{"formula": "Fe3CoNi8", "sg": "P2/m, No. 10", "xc": "r²SCAN", "magnetic moment per atom [μB/atom]": 1.40}
{"formula": "Mo6Fe4Co2B", "sg": "Fd-3m, No. 227", "xc": "GGA-PBE", "unit-cell edge length a [Å]": 10.91}